According to HSEsol, LuAg<sub>16</sub>Ga<sub>7</sub>Al<sub>8</sub>Se<sub>32</sub> (No. 82) has a net spin moment of 0.00 μ_B/atom.
At the r²SCAN level, Y<sub>2</sub>Co<sub>3</sub>Al intermetallic (No. 166) shows a bulk modulus K of 95 GPa.
At the r²SCAN level, ThP<sub>2</sub>N<sub>4</sub> (No. 5) shows a net spin moment of 0.00 μ_B/atom.
According to r²SCAN, HgIn4P4S (R3m) has an elastic shear modulus of 30 GPa and an E-modulus of 79 GPa.